Simulation summary

Task: estimate the PBEsol result for CsRbFe4As4 in C2/m (spins alternating (110) planes).
Answer: mean atomic volume 21.2 A^3/atom

Q: What does WC give for ordered Hf₀.₅Zr₀.₅ in P6̄m2 (-3% biaxial strain in the (0001) plane)?
A: The DOS within ~0.2 eV of EF is 1.039 states/eV per atom and the mean carrier speed at the Fermi energy is 3.111 10⁵ m/s.